Calculated properties

crystal, symmetry, theory, remark, energy of formation [eV per atom], experimental value
KNa2P, Fm-3m, PET-OMat-S (machine-learned potential), -, -0.27, -
HfSi, P63/mmc, vdW-DF3-opt2, doubtful: it includes the strain energy of another functional's geometry, -0.11, "HfSi (Pnma): formation enthalpy = -34 kcal/mol (298 K, listed as formation energy)"
Fe2NiSn, F-43m, DFT (r2SCAN), -, 0.00, -
Mg2RhAl3, P63/mmc, DFT (PBEsol), -, -0.42, -